DFT results

transition-state theory on rev-vdW-DF2//r2SCAN+rVV10 predicts that the reaction O-H* + Hf(NMe2)4 → O-Hf(NMe2)3* + HNMe2 (Hf(NMe2)4 = tetrakis(dimethylamido)hafnium) at a full inhibitor layer of ethanol (bound by EtOH + OH* → C2H5O* + H2O; 5.6 per nm²), less one molecule per cell, on native copper oxide modeled as Cu$_2$O(100) with 5.6 bridging OH nm⁻² (in-plane cell area 1.43 nm², pressure of the gas 10 Pa) (remark: not checked against measurements; with estimated vibrations) has a log10 of the net rate per site in s⁻¹, ignoring competing reactions (150 °C) of -15.2, a log10 of the net rate per site in s⁻¹, ignoring competing reactions (250 °C) of -13.5 and a log10 of the net rate per site in s⁻¹, ignoring competing reactions (350 °C) of -12.4.
transition-state theory on optB88-vdW//r2SCAN+rVV10 gives the reaction Hf(NMe2)4 → C8H23HfN4* + H* (by C-H scission; Hf(NMe2)4 = tetrakis(dimethylamido)hafnium) at a full inhibitor layer of butanal (bound by butanal → C4H7O* + ½ H2; 3.8 per nm²) on clean Ru(0001) (in-plane cell area 1.57 nm², pressure of the gas 10 Pa) (remark: not checked against measurements; a product has no bond to the surface, and might desorb; assumes that the H is carried off; with estimated vibrations) a log10 of the net rate per site in s⁻¹, ignoring competing reactions (150 °C) of -10.2, a log10 of the net rate per site in s⁻¹, ignoring competing reactions (250 °C) of -9.5 and a log10 of the net rate per site in s⁻¹, ignoring competing reactions (350 °C) of -9.0.
transition-state theory on rev-vdW-DF2//r2SCAN+rVV10 gives the reaction [CH2O]* + Mo(cht)(CO)3 → [CH2O]Mo(cht)(CO)2* + CO (Mo(cht)(CO)3 = tricarbonyl(cycloheptatriene)molybdenum) at a full inhibitor layer of trimethoxy(propyl)silane (bound by Si(nPr)(OMe)3 → SiC5H13O2* + CH2O* + ½ H2; 2.0 per nm²) on clean W(110) (in-plane cell area 1.48 nm², pressure of the gas 10 Pa) (remark: not checked against measurements; from a constrained structure, not a true saddle; the constraint may raise the top; the separated products may be too high; with estimated vibrations) a log10 of the net rate per site in s⁻¹, ignoring competing reactions (150 °C) of -22.7, a log10 of the net rate per site in s⁻¹, ignoring competing reactions (250 °C) of -19.3 and a log10 of the net rate per site in s⁻¹, ignoring competing reactions (350 °C) of -16.9.
transition-state theory on r2SCAN+rVV10 gives the reaction O-[C4H12NSi]* + MoO2Br2 → O-MoOBr2(O[C4H12NSi])* at a full inhibitor layer of bis(dimethylamino)dimethylsilane (bound by SiMe2(NMe2)2 + H* → SiC4H12N* + C2H7N; 2.1 per nm²) on amorphous SiO$_2$ surface bearing 4.1 OH groups per nm² (in-plane cell area 1.45 nm², pressure of the gas 10 Pa) (remark: not checked against measurements; one patch of a glass that a learned potential made; the product can fall back, so it assumes a further step that takes 1 s; the slab has a lower form; with estimated vibrations) a log10 of the net rate per site in s⁻¹, ignoring competing reactions (250 °C) of -11.2, a log10 of the net rate per site in s⁻¹, ignoring competing reactions (400 °C) of -11.9 and a log10 of the net rate per site in s⁻¹, ignoring competing reactions (550 °C) of -12.3.